Simulation summary

Calculations on the reaction [C5H7O2]* + MoO2Br2 → Br* + [C5H7O2]MoO2Br at a full inhibitor layer of acetylacetone (enol) (bound by Hacac + NH2* → C5H7O2* + NH3; 3.4 per nm²) on non-crystalline Si3N4 with 4.3 surface NH2 and 4.3 surface NH per square nanometer (in-plane cell area 1.16 nm², pressure of the gas 10 Pa) with transition-state theory on HSE06-D3(BJ)//r2SCAN+rVV10 (remark: not checked against measurements; a higher saddle may lie on the way; its edge-sharing tetrahedra may be unusually reactive; one patch of a glass that a learned potential made; the slab has a lower form; with estimated vibrations) yield a log10 of the net turnover frequency in s⁻¹ at 250 °C, neglecting competing reactions of -25.7, a log10 of the net turnover frequency in s⁻¹ at 400 °C, neglecting competing reactions of -20.0 and a log10 of the net turnover frequency in s⁻¹ at 550 °C, neglecting competing reactions of -16.4. With transition-state theory on rev-vdW-DF2//r2SCAN+rVV10, we obtain for the reaction aniline → C6H7N* (in which its C bonds to the surface's O) on Ru(0001) with O adatoms occupying 25% of the hcp hollow sites in a (2×2) array (in-plane cell area 1.01 nm², pressure of the gas 10 Pa) (remark: this method missed its lab check on sticking probabilities; the product can fall back, so it assumes a further step that takes 1 s; with estimated vibrations) a log10 of the net turnover frequency in s⁻¹ at 150 °C, neglecting competing reactions of 0.3, a log10 of the net turnover frequency in s⁻¹ at 250 °C, neglecting competing reactions of 0.3, a log10 of the net turnover frequency in s⁻¹ at 350 °C, neglecting competing reactions of -1.7 and a log10 of the net turnover frequency in s⁻¹ at 450 °C, neglecting competing reactions of -3.4. Calculations on the reaction Mo(CO)6 → Mo(CO)5* + CO* on bare cubic TaN(100), distorted (in-plane cell area 1.54 nm², pressure of the gas 10 Pa) with transition-state theory on optB88-vdW//r2SCAN+rVV10 (remark: r2SCAN+rVV10 missed its lab check on sticking probabilities; a structure isn't fully relaxed; its electronic state is in doubt; the ideal slab's distortion is peculiar to this cell; the product can fall back, so it assumes a further step that takes 1 s; the saddle may be that of another motion) yield a log10 of the net turnover frequency in s⁻¹ at 150 °C, neglecting competing reactions of -3.6, a log10 of the net turnover frequency in s⁻¹ at 250 °C, neglecting competing reactions of -2.7, a log10 of the net turnover frequency in s⁻¹ at 350 °C, neglecting competing reactions of -2.1 and a log10 of the net turnover frequency in s⁻¹ at 450 °C, neglecting competing reactions of -1.7. Calculations on the reaction [C5H7O2]* + HfI4 → I* + [C5H7O2]HfI3* at a full inhibitor layer of acetylacetone (enol) (bound by Hacac → C5H7O2* + ½ H2; 2.7 per nm²) on bare Cu(111) (1.48 nm² cell, gas at 10 Pa) with transition-state theory on r2SCAN+rVV10 (remark: not checked against measurements; a product has no bond to the surface, and might desorb; from a constrained structure, not a true saddle; the top may be a constrained point on the way into the layer; with estimated vibrations) yield a log10 of the net turnover frequency in s⁻¹ at 150 °C, neglecting competing reactions of 0.9, a log10 of the net turnover frequency in s⁻¹ at 250 °C, neglecting competing reactions of 0.3 and a log10 of the net turnover frequency in s⁻¹ at 350 °C, neglecting competing reactions of 0.0. With transition-state theory on r2SCAN+rVV10, we obtain for the reaction Mo(C6H6)2 → C12H11Mo* + H* (by C-H scission, on the surface's metal atoms) at a full inhibitor layer of acetic acid (bound by AcOH → C2H3O2* + ½ H2; 5.6 per nm²) on clean TiN(100) (in-plane cell area 1.78 nm², pressure of the gas 10 Pa) (remark: not checked against measurements; a structure isn't fully relaxed; from a constrained structure, not a true saddle; the final products' energy is unknown; with estimated vibrations) a log10 of the net turnover frequency in s⁻¹ at 150 °C, neglecting competing reactions of -46.4, a log10 of the net turnover frequency in s⁻¹ at 250 °C, neglecting competing reactions of -37.5 and a log10 of the net turnover frequency in s⁻¹ at 350 °C, neglecting competing reactions of -31.5. With transition-state theory on rev-vdW-DF2//r2SCAN+rVV10, we obtain for the reaction O-H* + Ta(NMe2)5 → O-Ta(NMe2)4* + HNMe2 (Ta(NMe2)5 = pentakis(dimethylamido)tantalum) at a full inhibitor layer of bis(dimethylamino)dimethylsilane (bound by SiMe2(NMe2)2 + H* → SiC4H12N* + C2H7N; 2.1 per nm²), less one molecule per cell, on amorphous SiO2 with 4.1 OH per nm² (1.45 nm² cell, gas at 10 Pa) (remark: not checked against measurements; one patch of a glass that a learned potential made; the reference layer relaxed to a lower form; the slab has a lower form; with estimated vibrations) a log10 of the net turnover frequency in s⁻¹ at 150 °C, neglecting competing reactions of 1.2, a log10 of the net turnover frequency in s⁻¹ at 250 °C, neglecting competing reactions of 0.7 and a log10 of the net turnover frequency in s⁻¹ at 350 °C, neglecting competing reactions of 0.0. With transition-state theory on rev-vdW-DF2//r2SCAN+rVV10, we obtain for the reaction CF3C2H4SH → C3H4F3S* + H* (by C-H scission) on Mo (110), bare (in-plane cell area 1.12 nm², pressure of the gas 10 Pa) (remark: this method missed its lab check on sticking probabilities; assumes that the H is carried off; with estimated vibrations) a log10 of the net turnover frequency in s⁻¹ at 150 °C, neglecting competing reactions of 4.3, a log10 of the net turnover frequency in s⁻¹ at 250 °C, neglecting competing reactions of 4.3, a log10 of the net turnover frequency in s⁻¹ at 350 °C, neglecting competing reactions of 4.3 and a log10 of the net turnover frequency in s⁻¹ at 450 °C, neglecting competing reactions of 4.2. With transition-state theory on optB88-vdW//r2SCAN+rVV10, we obtain for the reaction O-H* + Si3H8 → O-SiH2(SiH3)* + SiH4 on amorphous Al2O3 surface bearing 7.2 OH groups per nm² (in-plane cell area 1.11 nm², pressure of the gas 10 Pa) (remark: r2SCAN+rVV10 missed its lab check on sticking probabilities; a higher saddle may lie on the way; includes a surface proton's move; one patch of a glass that a learned potential made; other bonds change too; the slab has a lower form; with estimated vibrations) a log10 of the net turnover frequency in s⁻¹ at 150 °C, neglecting competing reactions of -4.4, a log10 of the net turnover frequency in s⁻¹ at 250 °C, neglecting competing reactions of -3.8, a log10 of the net turnover frequency in s⁻¹ at 350 °C, neglecting competing reactions of -3.4 and a log10 of the net turnover frequency in s⁻¹ at 450 °C, neglecting competing reactions of -3.1. With transition-state theory on rev-vdW-DF2//r2SCAN+rVV10, we obtain for the reaction [CHO2]* + HfCp(NMe2)3 → NMe2* + [CHO2]Hf(C5H5)(NMe2)2* (HfCp(NMe2)3 = (cyclopentadienyl)tris(dimethylamido)hafnium) at a full inhibitor layer of HCOOH (bound by HCOOH → CHO2* + ½ H2; 7.4 per nm²) on W (110), bare (in-plane cell area 1.48 nm², pressure of the gas 10 Pa) (remark: not checked against measurements; from a constrained structure, not a true saddle; the final products' energy is unknown; with estimated vibrations) a log10 of the net turnover frequency in s⁻¹ at 150 °C, neglecting competing reactions of -60.3, a log10 of the net turnover frequency in s⁻¹ at 250 °C, neglecting competing reactions of -50.2 and a log10 of the net turnover frequency in s⁻¹ at 350 °C, neglecting competing reactions of -43.2. With transition-state theory on optB88-vdW//r2SCAN+rVV10, we obtain for the reaction O-H* + MoO2(acac)2 → O-MoO2(acac)* + Hacac (MoO2(acac)2 = bis(acetylacetonato)dioxomolybdenum) on amorphous MoO3 with 4.1 OH/nm² (model of the native oxide on Mo) (in-plane cell area 1.46 nm², pressure of the gas 10 Pa) (remark: r2SCAN+rVV10 missed its lab check on sticking probabilities; a structure isn't fully relaxed; from a constrained structure, not a true saddle; one patch of a glass that a learned potential made; with estimated vibrations) a log10 of the net turnover frequency in s⁻¹ at 150 °C, neglecting competing reactions of -10.6, a log10 of the net turnover frequency in s⁻¹ at 250 °C, neglecting competing reactions of -6.5, a log10 of the net turnover frequency in s⁻¹ at 350 °C, neglecting competing reactions of -4.0 and a log10 of the net turnover frequency in s⁻¹ at 450 °C, neglecting competing reactions of -3.8. With transition-state theory on optB88-vdW//r2SCAN+rVV10, we obtain for the reaction Mo(C6H6)2 → C12H11Mo* + H* (by C-H scission) on Pt (111), bare (in-plane cell area 1.07 nm², pressure of the gas 10 Pa) (remark: r2SCAN+rVV10 missed its lab check on sticking probabilities; assumes that the H is carried off; crowded by its periodic images; its electronic state is in doubt; the adsorbed molecule has a nearly broken bond) a log10 of the net turnover frequency in s⁻¹ at 150 °C, neglecting competing reactions of -1.6, a log10 of the net turnover frequency in s⁻¹ at 250 °C, neglecting competing reactions of 1.4, a log10 of the net turnover frequency in s⁻¹ at 350 °C, neglecting competing reactions of 3.3 and a log10 of the net turnover frequency in s⁻¹ at 450 °C, neglecting competing reactions of 4.0. With transition-state theory on rev-vdW-DF2//r2SCAN+rVV10, we obtain for the reaction O-H* + SiMe3(NMe2) → O-SiMe3* + HNMe2 (SiMe3(NMe2) = (dimethylamino)trimethylsilane) on hydroxylated (-111) surface of monoclinic HfO2 with terminal and bridging OH coverages of 2.3 and 2.3 nm⁻², respectively (in-plane cell area 1.31 nm², pressure of the gas 10 Pa) (remark: this method missed its lab check on sticking probabilities; the adsorbed and transition states count from slightly different forms of the surface; the reference surface relaxed to a lower form) a log10 of the net turnover frequency in s⁻¹ at 150 °C, neglecting competing reactions of -2.4, a log10 of the net turnover frequency in s⁻¹ at 250 °C, neglecting competing reactions of -2.6, a log10 of the net turnover frequency in s⁻¹ at 350 °C, neglecting competing reactions of -2.6 and a log10 of the net turnover frequency in s⁻¹ at 450 °C, neglecting competing reactions of -2.7. Calculations on the reaction BuSH → SBu* + H* (by S-H scission, opening one of the surface's Si-Si bonds; BuSH = butanethiol) on Si(100)-(2×1):H with one H per dimer atom (in-plane cell area 1.18 nm², pressure of the gas 10 Pa) with transition-state theory on r2SCAN+rVV10 (remark: this method missed its lab check on sticking probabilities) yield a log10 of the net turnover frequency in s⁻¹ at 150 °C, neglecting competing reactions of -13.2, a log10 of the net turnover frequency in s⁻¹ at 250 °C, neglecting competing reactions of -10.7, a log10 of the net turnover frequency in s⁻¹ at 350 °C, neglecting competing reactions of -9.0 and a log10 of the net turnover frequency in s⁻¹ at 450 °C, neglecting competing reactions of -8.1. Calculations on the reaction OH* + EtOH → OEt* + H2O (EtOH = ethanol) on amorphous WO3 with 4.1 OH/nm² (model of the native oxide on W) (in-plane cell area 1.46 nm², pressure of the gas 10 Pa) with transition-state theory on rev-vdW-DF2//r2SCAN+rVV10 (remark: this method missed its lab check on sticking probabilities; one patch of a glass that a learned potential made) yield a log10 of the net turnover frequency in s⁻¹ at 150 °C, neglecting competing reactions of -6.4, a log10 of the net turnover frequency in s⁻¹ at 250 °C, neglecting competing reactions of -5.3, a log10 of the net turnover frequency in s⁻¹ at 350 °C, neglecting competing reactions of -4.5 and a log10 of the net turnover frequency in s⁻¹ at 450 °C, neglecting competing reactions of -3.9. With transition-state theory on optB88-vdW//r2SCAN+rVV10, we obtain for the reaction BuSH → SBu* + H* (by S-H scission; BuSH = butanethiol) on native oxide of Co metal (wurtzite CoO(0001) model, 5.7 bridging OH groups per nm²) (in-plane cell area 1.40 nm², pressure of the gas 10 Pa) (remark: r2SCAN+rVV10 missed its lab check on sticking probabilities; a lower path may exist; an unconfirmed saddle; includes a rearrangement of the surface; the product can fall back, so it assumes a further step that takes 1 s; this method nearly closes the oxide's gap; with estimated vibrations) a log10 of the net turnover frequency in s⁻¹ at 150 °C, neglecting competing reactions of 3.5, a log10 of the net turnover frequency in s⁻¹ at 250 °C, neglecting competing reactions of 1.0, a log10 of the net turnover frequency in s⁻¹ at 350 °C, neglecting competing reactions of -1.4 and a log10 of the net turnover frequency in s⁻¹ at 450 °C, neglecting competing reactions of -3.1. With transition-state theory on optB88-vdW//r2SCAN+rVV10, we obtain for the reaction MoCl5 → MoCl4* + Cl* on bare WC(0001), ending in W (in-plane cell area 0.88 nm², pressure of the gas 10 Pa) (remark: r2SCAN+rVV10 missed its lab check on sticking probabilities; a lower, reacted state exists; an upper limit; no saddle was found; the adsorbed molecule has a nearly broken bond) a log10 of the net turnover frequency in s⁻¹ at 150 °C, neglecting competing reactions of 4.2, a log10 of the net turnover frequency in s⁻¹ at 250 °C, neglecting competing reactions of 4.1, a log10 of the net turnover frequency in s⁻¹ at 350 °C, neglecting competing reactions of 4.1 and a log10 of the net turnover frequency in s⁻¹ at 450 °C, neglecting competing reactions of 4.1.